Relaxed structures from a DFT study of O on P's site at the Ga core of the Lomer edge dislocation in GaP (F-43m)

They can include metastable forms and reference structures, such as a clean host or a free molecule. Learned potentials proposed many of the starting structures, and made any amorphous part.

The defect in the dipole's cell (Ga280OP279, charge +1), relaxed in r2SCAN:
560
Lattice="19.1433 -19.3605 -1.9294 19.1434 19.3605 1.9258 0 0 15.4207" pbc="T T T"
P 10.207 -5.168 -0.055
Ga 19.167 -17.298 -0.003
P 17.362 -15.862 -0.004
P 21.184 -15.922 -0.003
Ga 19.652 -11.771 -0.004
Ga 23.494 -11.813 -0.001
Ga 15.889 -11.643 -0.015
Ga 12.146 -11.502 -0.005
P 25.491 -10.463 -0.003
P 21.592 -10.392 -0.003
P 10.207 -10.251 -0.001
P 17.815 -10.332 -0.004
P 14.052 -10.22 -0.027
Ga 8.292 -6.412 0.01
Ga 12.122 -6.412 0.009
Ga 15.878 -6.308 0.002
Ga 19.596 -6.223 -0.002
Ga 23.451 -6.211 -0.003
Ga 27.379 -6.13 -0.003
Ga 31.322 -6.13 -0.003
P 6.455 -5.026 0.001
P 13.959 -5.026 0
P 17.661 -4.839 -0.001
P 21.47 -4.828 -0.002
P 25.355 -4.772 -0.003
P 33.346 -4.773 -0.003
P 29.351 -4.659 -0.003
Ga 9.002 -1.252 -0.038
Ga 11.413 -1.252 -0.038
Ga 5.322 -0.792 0.002
Ga 15.092 -0.792 0.001
Ga 1.466 -0.714 0
Ga 18.948 -0.714 -0.002
Ga 22.832 -0.67 -0.003
Ga 35.87 -0.67 -0.004
Ga 26.782 -0.576 -0.003
Ga 31.919 -0.576 -0.004
P 18.783 -18.641 1.927
Ga 21.396 -14.554 1.924
Ga 17.576 -14.495 1.92
P 23.413 -13.217 1.924
P 19.542 -13.138 1.924
P 15.827 -12.976 1.916
Ga 10.207 -8.963 1.928
Ga 14.068 -8.961 1.924
Ga 17.827 -8.997 1.926
Ga 21.601 -9.002 1.925
Ga 25.486 -9.03 1.925
P 8.275 -7.7 1.929
P 12.138 -7.7 1.929
P 15.95 -7.625 1.926
P 19.693 -7.592 1.925
P 23.532 -7.616 1.925
P 27.418 -7.568 1.925
Ga 10.207 -3.879 1.905
Ga 6.566 -3.718 1.929
Ga 13.848 -3.718 1.929
Ga 17.473 -3.482 1.927
Ga 21.289 -3.453 1.925
Ga 25.225 -3.374 1.925
Ga 33.477 -3.374 1.925
Ga 29.351 -3.226 1.925
P 8.446 -2.44 1.918
P 11.968 -2.44 1.919
P 4.912 -2.13 1.927
P 15.501 -2.13 1.926
P 19.289 -2.062 1.926
P 23.146 -2.031 1.925
P 35.555 -2.031 1.924
P 27.152 -1.927 1.925
P 31.549 -1.927 1.925
Ga 7.871 1.803 1.916
Ga 12.543 1.803 1.916
Ga 3.885 2.009 1.926
Ga 16.529 2.009 1.925
Ga 20.391 2.063 1.925
Ga 24.175 2.12 1.925
Ga 34.527 2.121 1.923
Ga 27.7 2.576 1.925
Ga 31.001 2.575 1.925
P 10.207 2.968 1.922
P 6 3.308 1.919
P 14.414 3.307 1.918
P 18.373 3.439 1.925
P 22.195 3.498 1.924
P 25.758 3.774 1.925
P 32.943 3.774 1.924
P 29.351 4.122 1.925
Ga 8.269 7.409 1.927
Ga 12.145 7.409 1.927
Ga 16.064 7.547 1.927
Ga 19.906 7.59 1.924
Ga 23.669 7.717 1.912
Ga 27.411 7.858 1.921
P 10.207 8.876 1.927
P 14.066 8.897 1.926
P 17.966 8.967 1.926
P 21.743 9.029 1.923
P 25.505 9.14 1.899
Ga 16.107 13.149 1.926
Ga 19.961 13.138 1.926
Ga 23.679 13.052 1.929
P 18.087 14.533 1.926
P 21.896 14.522 1.927
Ga 21.982 4.865 3.848
Ga 29.351 5.373 3.85
P 23.731 6.385 3.842
P 27.417 6.579 3.85
P 31.284 6.579 3.849
Ga 19.163 -17.292 3.853
P 17.359 -15.853 3.853
P 21.183 -15.92 3.853
Ga 19.657 -11.772 3.852
Ga 23.497 -11.814 3.85
Ga 15.906 -11.665 3.853
Ga 12.147 -11.504 3.853
P 25.493 -10.463 3.851
P 21.597 -10.394 3.851
P 10.207 -10.253 3.854
P 14.075 -10.253 3.853
P 17.821 -10.336 3.853
Ga 8.294 -6.406 3.854
Ga 12.12 -6.406 3.853
Ga 15.88 -6.31 3.853
Ga 19.598 -6.223 3.853
Ga 23.453 -6.211 3.852
Ga 27.38 -6.13 3.852
Ga 31.322 -6.13 3.852
P 10.207 -5.155 3.853
P 6.453 -5.027 3.854
P 13.961 -5.027 3.853
P 17.663 -4.84 3.853
P 21.472 -4.828 3.853
P 25.356 -4.772 3.852
P 33.345 -4.773 3.852
P 29.351 -4.659 3.852
Ga 8.997 -1.201 3.854
Ga 11.417 -1.202 3.854
Ga 5.319 -0.793 3.855
Ga 15.094 -0.793 3.853
Ga 1.463 -0.71 3.856
Ga 18.951 -0.71 3.854
Ga 22.833 -0.668 3.853
Ga 35.868 -0.668 3.852
Ga 26.783 -0.574 3.853
Ga 31.919 -0.574 3.852
P 7.427 0.5 3.854
P 12.987 0.5 3.853
P 3.517 0.665 3.855
P 16.897 0.665 3.853
P 20.774 0.719 3.854
P 24.658 0.789 3.854
P 34.044 0.79 3.852
P 28.23 1.298 3.853
P 30.471 1.298 3.853
Ga 10.207 4.438 3.854
Ga 6.161 4.692 3.854
Ga 14.253 4.691 3.853
Ga 18.162 4.806 3.852
Ga 25.659 5.098 3.851
Ga 33.042 5.098 3.85
P 8.249 5.958 3.854
P 12.165 5.957 3.853
P 16.144 6.143 3.853
P 20.016 6.222 3.852
Ga 10.207 10.322 3.854
Ga 14.072 10.33 3.853
Ga 17.956 10.358 3.853
Ga 21.73 10.364 3.853
Ga 25.489 10.399 3.85
P 16.026 11.744 3.853
P 23.608 11.736 3.853
P 12.14 11.793 3.854
P 19.864 11.768 3.853
Ga 18.268 15.908 3.854
Ga 22.085 15.879 3.855
P 20.268 17.298 3.854
P 18.785 -18.643 5.78
Ga 21.394 -14.552 5.78
Ga 17.575 -14.494 5.786
P 23.407 -13.208 5.78
P 19.541 -13.137 5.781
P 15.826 -12.975 5.791
Ga 10.207 -8.963 5.779
Ga 14.068 -8.961 5.783
Ga 17.827 -8.997 5.78
Ga 21.602 -9.003 5.779
Ga 25.486 -9.03 5.779
P 8.275 -7.701 5.778
P 12.138 -7.7 5.778
P 15.95 -7.625 5.78
P 19.693 -7.592 5.78
P 23.532 -7.616 5.78
P 27.418 -7.568 5.779
Ga 10.207 -3.879 5.802
Ga 6.566 -3.718 5.778
Ga 13.848 -3.719 5.778
Ga 17.472 -3.482 5.779
Ga 21.29 -3.453 5.78
Ga 25.225 -3.374 5.78
Ga 33.477 -3.374 5.779
Ga 29.351 -3.226 5.78
P 8.446 -2.44 5.789
P 11.968 -2.44 5.789
P 4.912 -2.13 5.782
P 15.501 -2.13 5.78
P 19.289 -2.063 5.78
P 23.146 -2.032 5.78
P 35.555 -2.031 5.779
P 27.152 -1.928 5.78
P 31.549 -1.928 5.78
Ga 7.87 1.804 5.792
Ga 12.544 1.804 5.791
Ga 3.884 2.01 5.783
Ga 16.53 2.011 5.781
Ga 20.395 2.068 5.781
Ga 24.175 2.124 5.781
Ga 34.526 2.124 5.779
Ga 27.701 2.581 5.78
Ga 31 2.58 5.78
P 10.207 2.969 5.785
P 6 3.309 5.789
P 14.414 3.308 5.788
P 18.374 3.441 5.781
P 22.199 3.507 5.781
P 25.758 3.778 5.78
P 32.943 3.778 5.78
P 29.351 4.129 5.78
Ga 8.27 7.408 5.78
Ga 12.145 7.408 5.78
Ga 16.061 7.546 5.779
Ga 19.901 7.588 5.78
Ga 23.651 7.696 5.78
Ga 27.41 7.857 5.78
P 10.207 8.876 5.781
P 14.064 8.897 5.78
P 17.961 8.966 5.78
P 21.737 9.025 5.78
P 25.483 9.107 5.78
Ga 16.105 13.149 5.781
Ga 19.959 13.137 5.781
Ga 23.678 13.05 5.78
P 18.085 14.533 5.781
P 21.894 14.52 5.781
Ga 19.166 -17.297 7.708
P 17.362 -15.861 7.709
P 21.182 -15.92 7.708
Ga 19.652 -11.77 7.709
Ga 23.492 -11.809 7.708
Ga 15.888 -11.643 7.722
Ga 12.146 -11.502 7.712
P 25.491 -10.461 7.708
P 21.59 -10.391 7.709
P 10.207 -10.251 7.708
P 17.814 -10.331 7.711
P 14.052 -10.22 7.734
Ga 8.292 -6.412 7.698
Ga 12.122 -6.412 7.698
Ga 15.878 -6.308 7.704
Ga 19.596 -6.223 7.707
Ga 23.451 -6.211 7.707
Ga 27.379 -6.13 7.707
Ga 31.322 -6.13 7.707
P 6.455 -5.026 7.707
P 13.959 -5.026 7.706
P 17.661 -4.839 7.707
P 21.47 -4.828 7.708
P 25.355 -4.773 7.707
P 33.346 -4.773 7.707
P 29.351 -4.659 7.707
Ga 9.001 -1.251 7.745
Ga 11.413 -1.252 7.745
Ga 5.321 -0.792 7.707
Ga 15.092 -0.791 7.705
Ga 1.465 -0.712 7.709
Ga 18.949 -0.712 7.707
Ga 22.832 -0.669 7.708
Ga 35.869 -0.668 7.707
Ga 26.782 -0.575 7.707
Ga 31.919 -0.575 7.707
P 7.442 0.473 7.729
P 12.971 0.473 7.729
P 3.518 0.665 7.71
P 16.895 0.665 7.709
P 20.773 0.718 7.708
P 24.657 0.788 7.708
P 34.045 0.789 7.706
P 28.23 1.297 7.706
P 30.471 1.297 7.706
Ga 10.207 4.446 7.709
Ga 6.153 4.708 7.708
Ga 14.261 4.707 7.708
Ga 18.164 4.808 7.709
Ga 21.983 4.866 7.713
Ga 25.659 5.098 7.709
Ga 33.042 5.098 7.709
Ga 29.351 5.373 7.709
P 8.248 5.963 7.709
P 12.166 5.963 7.709
P 16.15 6.152 7.709
P 20.017 6.224 7.709
P 23.731 6.386 7.718
P 27.418 6.579 7.71
P 31.284 6.579 7.709
Ga 10.207 10.322 7.708
Ga 14.072 10.33 7.708
Ga 17.956 10.357 7.708
Ga 21.73 10.364 7.707
Ga 25.489 10.399 7.709
P 16.026 11.744 7.708
P 23.608 11.736 7.707
P 12.14 11.793 7.709
P 19.864 11.768 7.708
Ga 18.268 15.908 7.708
Ga 22.085 15.878 7.707
P 20.268 17.298 7.708
P 10.207 -5.168 7.761
P 18.784 -18.644 9.636
Ga 21.395 -14.553 9.636
Ga 17.578 -14.5 9.636
P 23.407 -13.207 9.635
P 19.541 -13.138 9.636
P 15.828 -12.984 9.638
Ga 10.207 -8.971 9.633
Ga 17.817 -8.994 9.638
Ga 21.594 -9 9.636
Ga 25.483 -9.028 9.635
P 15.936 -7.617 9.636
P 19.682 -7.589 9.637
P 23.526 -7.615 9.635
P 27.416 -7.567 9.635
Ga 6.549 -3.72 9.633
Ga 13.865 -3.72 9.633
Ga 17.467 -3.482 9.634
Ga 21.285 -3.453 9.635
Ga 25.223 -3.374 9.635
Ga 33.479 -3.375 9.635
Ga 29.351 -3.227 9.635
P 4.912 -2.123 9.636
P 15.501 -2.123 9.635
P 19.285 -2.064 9.636
P 23.143 -2.033 9.635
P 35.558 -2.033 9.634
P 27.151 -1.928 9.635
P 31.55 -1.928 9.634
Ga 7.862 1.828 9.635
Ga 12.552 1.828 9.635
Ga 3.883 2.013 9.636
Ga 16.531 2.013 9.635
Ga 20.392 2.063 9.636
Ga 24.175 2.121 9.636
Ga 34.526 2.121 9.634
Ga 27.7 2.576 9.634
Ga 31.001 2.576 9.634
P 10.207 2.979 9.638
P 5.992 3.323 9.636
P 14.422 3.322 9.636
P 18.375 3.441 9.636
P 22.196 3.499 9.637
P 25.758 3.774 9.635
P 32.943 3.774 9.634
P 29.351 4.123 9.634
Ga 8.268 7.412 9.636
Ga 12.146 7.412 9.636
Ga 16.065 7.551 9.636
Ga 19.907 7.59 9.637
Ga 23.669 7.717 9.649
Ga 27.412 7.858 9.638
P 10.207 8.878 9.637
P 14.067 8.899 9.637
P 17.967 8.969 9.637
P 21.744 9.029 9.638
Ga 16.107 13.149 9.636
Ga 19.961 13.137 9.635
Ga 23.679 13.052 9.631
P 18.087 14.533 9.636
P 21.896 14.521 9.634
Ga 14.032 -8.915 9.669
P 8.332 -7.632 9.671
P 12.082 -7.632 9.671
P 8.465 -2.505 9.7
P 11.948 -2.506 9.7
P 25.506 9.14 9.661
Ga 10.207 -3.977 9.763
Ga 19.166 -17.297 11.563
P 17.362 -15.862 11.563
P 21.182 -15.92 11.563
Ga 19.654 -11.771 11.563
Ga 23.493 -11.81 11.563
Ga 15.9 -11.658 11.564
Ga 12.142 -11.51 11.564
P 25.491 -10.461 11.563
P 21.591 -10.391 11.563
P 10.207 -10.253 11.564
P 17.816 -10.334 11.564
P 14.061 -10.246 11.564
Ga 8.48 -6.272 11.564
Ga 11.934 -6.272 11.563
Ga 15.822 -6.316 11.564
Ga 19.567 -6.22 11.563
Ga 23.44 -6.211 11.563
Ga 27.376 -6.13 11.563
Ga 31.326 -6.13 11.562
O 10.207 -5.194 11.563
P 6.531 -5.016 11.564
P 13.883 -5.017 11.564
P 17.613 -4.84 11.563
P 21.451 -4.829 11.563
P 25.348 -4.773 11.562
P 33.353 -4.774 11.562
P 29.351 -4.66 11.562
Ga 8.996 -1.172 11.564
Ga 11.418 -1.173 11.564
Ga 5.317 -0.788 11.565
Ga 15.097 -0.788 11.564
Ga 1.464 -0.712 11.565
Ga 18.95 -0.712 11.563
Ga 22.832 -0.669 11.563
Ga 35.869 -0.669 11.562
Ga 26.782 -0.576 11.562
Ga 31.919 -0.576 11.562
P 7.418 0.513 11.564
P 12.995 0.513 11.564
P 3.515 0.667 11.565
P 16.898 0.668 11.563
P 20.773 0.717 11.563
P 24.657 0.787 11.563
P 34.044 0.787 11.561
P 28.23 1.295 11.562
P 30.471 1.295 11.562
Ga 10.207 4.45 11.564
Ga 6.154 4.709 11.565
Ga 14.261 4.708 11.564
Ga 18.163 4.807 11.564
Ga 21.98 4.86 11.564
Ga 25.66 5.093 11.563
Ga 33.041 5.093 11.563
Ga 29.351 5.366 11.562
P 8.247 5.965 11.564
P 12.167 5.965 11.564
P 16.151 6.153 11.564
P 20.017 6.222 11.564
P 23.729 6.376 11.565
P 27.419 6.573 11.562
P 31.282 6.573 11.562
Ga 10.207 10.323 11.565
Ga 14.075 10.332 11.565
Ga 17.964 10.36 11.565
Ga 21.741 10.366 11.565
Ga 25.525 10.445 11.596
P 16.031 11.745 11.564
P 23.621 11.743 11.563
P 12.142 11.793 11.564
P 19.875 11.771 11.565
Ga 18.272 15.908 11.563
Ga 22.09 15.878 11.561
P 20.272 17.297 11.564
Ga 10.207 -3.977 13.364
P 8.466 -2.505 13.427
P 11.948 -2.506 13.428
P 18.786 -18.645 13.49
Ga 21.395 -14.554 13.491
Ga 17.578 -14.5 13.491
P 23.407 -13.208 13.491
P 19.541 -13.138 13.49
P 15.829 -12.984 13.489
Ga 10.207 -8.971 13.495
Ga 17.817 -8.994 13.489
Ga 21.595 -9.001 13.49
Ga 25.483 -9.029 13.491
Ga 14.032 -8.915 13.458
P 8.332 -7.632 13.457
P 12.082 -7.632 13.457
P 15.937 -7.617 13.491
P 19.682 -7.59 13.49
P 23.527 -7.615 13.49
P 27.416 -7.568 13.491
Ga 6.549 -3.72 13.495
Ga 13.865 -3.72 13.495
Ga 17.467 -3.483 13.492
Ga 21.285 -3.453 13.49
Ga 25.222 -3.374 13.49
Ga 33.479 -3.375 13.49
Ga 29.351 -3.227 13.49
P 4.913 -2.123 13.493
P 15.501 -2.123 13.492
P 19.284 -2.064 13.49
P 23.143 -2.033 13.49
P 35.558 -2.033 13.489
P 27.151 -1.929 13.49
P 31.55 -1.929 13.489
Ga 7.862 1.828 13.493
Ga 12.552 1.828 13.493
Ga 3.884 2.013 13.494
Ga 16.531 2.013 13.492
Ga 20.392 2.063 13.491
Ga 24.175 2.12 13.491
Ga 34.527 2.12 13.489
Ga 27.701 2.574 13.49
Ga 31 2.574 13.49
P 10.207 2.978 13.49
P 5.992 3.323 13.493
P 14.422 3.322 13.492
P 18.375 3.44 13.491
P 22.196 3.498 13.491
P 25.759 3.772 13.49
P 32.942 3.772 13.49
P 29.351 4.121 13.49
Ga 8.269 7.412 13.493
Ga 12.146 7.412 13.492
Ga 16.065 7.55 13.492
Ga 19.904 7.589 13.491
Ga 23.658 7.703 13.491
Ga 27.415 7.851 13.49
P 10.207 8.878 13.492
P 14.067 8.899 13.492
P 17.966 8.969 13.492
P 21.742 9.027 13.491
P 25.496 9.114 13.49
Ga 23.736 13.045 13.49
Ga 16.118 13.149 13.492
Ga 19.99 13.14 13.491
P 18.107 14.531 13.491
P 21.944 14.52 13.491
P 7.442 0.473 15.399
P 12.971 0.473 15.399
P 3.519 0.664 15.42
P 16.895 0.664 15.418
P 20.772 0.715 15.418
P 24.657 0.786 15.418
P 34.045 0.787 15.417
P 28.23 1.295 15.418
P 30.471 1.295 15.418
Ga 10.207 4.446 15.42
Ga 6.153 4.707 15.421
Ga 14.261 4.707 15.42
Ga 18.163 4.807 15.419
Ga 21.98 4.86 15.418
Ga 25.66 5.093 15.417
Ga 33.041 5.093 15.417
Ga 29.351 5.366 15.418
P 8.248 5.963 15.419
P 12.166 5.963 15.419
P 16.15 6.152 15.419
P 20.017 6.222 15.418
P 23.729 6.376 15.416
P 27.419 6.573 15.418
P 31.282 6.573 15.417
Ga 10.207 10.323 15.42
Ga 14.075 10.331 15.419
Ga 17.963 10.359 15.419
Ga 21.741 10.366 15.416
Ga 25.525 10.445 15.385
P 16.031 11.745 15.419
P 23.621 11.744 15.418
P 12.142 11.793 15.42
P 19.875 11.771 15.418
Ga 18.273 15.907 15.419
Ga 22.09 15.877 15.42
P 20.273 17.296 15.417
